First-principles data

Q: What does rev-vdW-DF2 give for BaGe5 [Imma]?
A: The electronic density of states near the Fermi level (within about 0.4 eV) is 0.302 states/eV per atom.